First-principles data

Calculations on a single cobalt adatom on the (111) surface of copper with quarter-monolayer oxygen coverage with r²SCAN+rVV10 (remark: not checked against measurements; the adatom is metastable, as it's lower once it enters or rearranges the surface; a lower route may have been missed; the added element's arrangement is assumed) yield an E_a for hopping along the fast-diffusion direction of 0.793 eV.